Computed values

Task: estimate the r²SCAN result for an O atom (bonded to 2 Ga and 2 Zn; 3.61 Å from the defect) at interstitial H (charge -1; as a hydroxyl; nearest metals Ga at 2.3 Å, Ga at 2.4 Å, Ga at 2.7 Å, Zn at 2.7 Å and Zn at 2.7 Å) in amorphous form of InGaZnO$_{4}$ (remark: such values missed their lab check; a learned potential made the glass; the structure isn't a minimum in HSE06; it may ionize in a larger cell; metals trap two of the electrons, and in HSE06 such forms are almost never as stable as charge +1; includes a lasting rearrangement of the glass; the sign means little, as η is near 1).
Answer: quadrupole coupling C_Q of ¹⁷O -3.25 MHz and field-gradient asymmetry η 0.90

Task: estimate the r2SCAN+rVV10 with PBEsol's Born charges and ε∞ result for (In, Sb) co-doped anatase TiO$_{2}$ (1 In_Ti + 1 Sb_Ti in 8 f.u.) (minimum-energy configuration among those examined, no residual stress, sp. gr. P1, anatase parent-cell axes (a ≤ b), monodomain at constant strain and 0 K) (remark: this method missed its lab check; the cell is polar, so this may be a frozen ferroelectric's response).
Answer: permittivity between fields of ±1 MV/cm (along b) 58.1, polarization induced by 1 MV/cm (along b, in the stiffer sense) 4.63 μC/cm², energy density stored at 1 MV/cm (along b, in the stiffer sense) 2.14 J/cm³, polarization induced by 1 MV/cm (along b, in the softer sense) 5.48 μC/cm² and energy density stored at 1 MV/cm (along b, in the softer sense) 2.58 J/cm³

Q: What does HSE06-D3(BJ)//r2SCAN+rVV10 give for the etch step (*O)3SiCl + Cl2(g) → (*O)2SiCl2 + *OCl (Cl2 breaking the Si-O back bond) on α-cristobalite SiO2(101) with 4.9 single silanols per nm² (1.63 nm² cell) (remark: r2SCAN+rVV10 missed its lab check on barriers; a lower path may exist)?
A: The activation barrier (from the adsorbed state) is 3.15 eV, the transition-state energy (relative to the separated reactants) is 2.79 eV, the reverse barrier is 0.68 eV and the overall barrier (largest rise from any state to a later one) is 3.15 eV.

Task: estimate the ωB97M-V//r2SCAN+rVV10 with a CCSD(T) cluster correction result for the reaction O-H* + MoO2Br2 → O-MoO2Br* + HBr on β-Si3N4(0001) with 6.0 OH and 6.0 NH per nm² (1.50 nm² cell) (remark: r2SCAN+rVV10 missed its lab check on barriers; the slab has a lower form).
Answer: transition-state energy (relative to the separated reactants) 0.20 eV

Q: What does HSE06 on r2SCAN geometries give for a Ga atom (bonded to 5 O; 2.85 Å from the defect) at interstitial H (charge -1; as H on metal; nearest metals Ga at 1.6 Å, Ga at 1.7 Å, Ga at 2.9 Å, Ga at 3.1 Å and Ga at 3.2 Å) in In-Ga-Zn oxide (amorphous, 1:4:1 metal atomic ratio) (remark: such values missed their lab check; a learned potential made the glass; usually not the lowest form at this charge)?
A: The quadrupole coupling C_Q of ⁷¹Ga is 9.5 MHz.

Q: What does PBEsol on HSE06 geometries give for the V$_{O}$-H$_{i}$ associate in monoclinic hafnium dioxide (space group P2$_{1}$/c) (charge -2, spin 1/2, on the O site with 4 Hf at a mean 2.20 Å, about C1 symmetry, nucleus: O with 4 Hf at 2.06 to 2.31 Å and 1 H at 2.21 Å, 4.02 Å from the atom with the most spin)?
A: The isotropic ¹⁷O hyperfine coupling a is -4.87 MHz, the axial ¹⁷O hyperfine coupling b (A∥ = a + 2b) is -2.48 MHz, the quadrupole coupling eQVzz/h of ¹⁷O is -0.85 MHz and the net spin on the atom (in its Voronoi cell) is 0.036 electrons.

Q: What does PBE0-D3(BJ)//ωB97X-D3(BJ) give for the gas-phase dissociative electron attachment e⁻ + SnMeF2 → SnF2 + CH3⁻ (remark: not checked against measurements)?
A: The thermochemical threshold energy at 0 K is 0.88 eV.

Task: estimate the r2SCAN+rVV10 on rev-vdW-DF2 geometries result for an ordered monolayer of the phosphonic acid C12H11O3P (R-PO(OH)2 → RPO3H* + ½ H2, R = biphenyl-4-yl) on bare Cu(111) substrate (remark: this kind of calculation missed its lab check).
Answer: packing density with the lowest energy per molecule (out of 3.64, 4.55 and 5.21) 3.64 molecules/nm²

Task: estimate the rev-vdW-DF2//r2SCAN+rVV10 result for the etch step (*Si)SiF3 + HF(g) + NH3(g) → *SiH + NH3(g) + SiF4(g) (HF breaking the last Si-Si back bond, with NH3 as the proton's relay; once the site has reacted with 2 HF) on Si(100)-(2×1), with one H on each dimer atom (1.18 nm² cell) (remark: r2SCAN+rVV10 missed its lab check on barriers; a higher saddle may lie on the way).
Answer: activation barrier (from an intermediate) 0.58 eV, transition-state energy (relative to the separated reactants) -0.27 eV, reverse barrier (from the adsorbed products) 1.50 eV and overall barrier (largest rise from any state to a later one, desorption included) 0.64 eV

Task: estimate the HSE06 on r2SCAN geometries result for an In atom (bonded to 6 O at 2.10 to 2.53 Å) in In-Ga-Zn oxide (amorphous, 5:1:6 metal atomic ratio) (pristine structure from quench run 3) (remark: such values missed their lab check, which had only other elements; a learned potential made the glass).
Answer: quadrupole coupling C_Q of ¹¹⁵In 316 MHz

Q: What does r²SCAN give for an O atom (bonded to 2 In and 1 Ga; 3.29 Å from the defect) at interstitial H (charge +1; as a hydroxyl; nearest metals In at 2.4 Å, In at 2.8 Å, Zn at 2.8 Å, In at 2.8 Å and In at 2.9 Å) in In-Ga-Zn oxide (amorphous, 3:1:1 metal atomic ratio) (remark: not checked against measurements; a learned potential made the glass; without the cell's charged background, about 0.2 eV higher per unit of positive charge; with the core hole its sign may differ)?
A: The initial-state O 1s binding-energy shift (relative to its element's mean in the defect-free film) is -0.07 eV and the initial-state O 1s binding-energy shift (relative to the same atom without the defect) is 0.08 eV.

Q: What does PBEsol give for a single W adatom on the Ru(0001) surface whose outermost layer is one-quarter Mn (remark: the added element's arrangement is assumed)?
A: The distance to the nearest Ru atom (at the easiest hop's saddle) is 2.27 Å, the height above the clean surface's outermost atom (at the easiest hop's saddle) is 1.70 Å, the Bader charge (at the easiest hop's saddle) is 0.34 e and the magnitude of its Hirshfeld spin moment (at the easiest hop's saddle) is 0.25 μB.